According to PET-MAD-S 1.6 (machine-learned potential), tetragonal Mo₂Ta₃ in I4/mmm has a bulk modulus B of 175 GPa.
According to MACE-MPA-0 (machine-learned potential), monoclinic Ag₂RhSr₄ in C2/m has a bulk modulus B of 24 GPa.
At the MACE-MPA-0 (machine-learned potential) level, InSnBr3 in R-3 shows a bulk modulus B of 10 GPa.
At the MACE-MPA-0 (machine-learned potential) level, tetragonal HfNTa in P4/nmm shows a bulk modulus B of 258 GPa.